Ga6CuEr2 in Fm-3m, No. 225 | DFT-PBE | energy of formation -0.42 eV/atom
CoTa3B3 in Cmcm, No. 63 | DFT-r2SCAN | energy of formation -0.75 eV/atom
Na5LiAs2 in Pmmn | DFT-PBE | energy of formation -0.46 eV/atom
GdCo2Ni3 in P6/mmm | DFT-r2SCAN | energy of formation -0.11 eV/atom
Fe2KS2 in I4/mmm, No. 139 | DFT-r2SCAN | energy of formation -0.82 eV/atom
UNbO6H2 in Cm, No. 8 | r2SCAN+rVV10 | energy of formation -2.54 eV/atom
Te4O11F2 in C2, No. 5 | DFT-r2SCAN | energy of formation -1.07 eV/atom
zinc disulfide (ZnS2) in P-42_1m, No. 113 | r2SCAN+rVV10 | energy of formation -0.50 eV/atom
Rb6O2Br4 in R-3c, No. 167 | r2SCAN+rVV10 | energy of formation -1.64 eV/atom
CuK7F9 in C2/m, No. 12 | DFT-r2SCAN | energy of formation -2.74 eV/atom
Fe2LaNaO6 in Fm-3m, No. 225 | DFT-r2SCAN | energy of formation -2.14 eV/atom
Li3LaO3 in R-3 | HSEsol | energy of formation -2.41 eV/atom
TiAlLi3O5 in Pna2_1, No. 33 | DFT-r2SCAN | energy of formation -2.86 eV/atom
Fe2CoSe4 in C2/m, No. 12 | DFT-r2SCAN | energy of formation -0.29 eV/atom
HgBi2F8 in R-3m, No. 166 | DFT-r2SCAN | energy of formation -2.31 eV/atom
paratellurite (tellurium dioxide), NM calculation | r2SCAN+U | energy of formation -1.16 eV/atom; vs experiment: TeO2 (P41212): formation enthalpy -77.3 kcal/mol, or -1.12 eV/atom (298 K)
BiGe3Te2 in R-3m | r2SCAN+D4 | energy of formation -0.03 eV/atom
KICl2 in P4/mmm | DFT-r2SCAN | energy of formation -1.21 eV/atom
NdBeSi in P63/mmc | DFT-PBE | energy of formation -0.59 eV/atom
BiPbPt3S2 in R-3m, No. 166 | DFT-r2SCAN | energy of formation -0.37 eV/atom
MnCoB8 in P21212 | DFT-r2SCAN | energy of formation -0.11 eV/atom
LiB2O2N in I-4m2 | DFT-r2SCAN | energy of formation -2.03 eV/atom
rubidium hexafluoroantimonate (RbSbF6) in Fm-3m, No. 225 | DFT-PBE | energy of formation -2.55 eV/atom
Lu2O3 in R-3c | r2SCANh | energy of formation -3.84 eV/atom; vs experiment: Lu2O3 (C-type, Ia-3): formation enthalpy -1878 kJ/mol, or -3.893 eV/atom
AgRbS in I4/mmm, No. 139 | DFT-r2SCAN | energy of formation -0.78 eV/atom
V3MgCu4KO13 in P2_1/m, No. 11 | DFT-r2SCAN | energy of formation -1.95 eV/atom
HfAg3LiS4 in P-43m, No. 215 | DFT-HSE06 | energy of formation -0.85 eV/atom
Na4TiFe2As4 in I-42m | r2SCAN+rVV10 | energy of formation -0.50 eV/atom
MoNbLiO6 in P-4, No. 81 | DFT-r2SCAN | energy of formation -2.49 eV/atom
HfZrGe4 in Amm2 | DFT-r2SCAN | energy of formation -0.55 eV/atom
CoLiCsS2 in P2_1/c, No. 14 | DFT-r2SCAN | energy of formation -1.15 eV/atom
NbLiI2Br4 in P1, No. 1 | HSEsol | energy of formation -0.99 eV/atom